{"formula": "TaY₃O₇", "sg": "Cmcm, #63", "case": "-2% biaxial strain in the (010) plane", "xc": "DFT (PBEsol)", "calculated lowest direct bandgap [eV]": 3.340}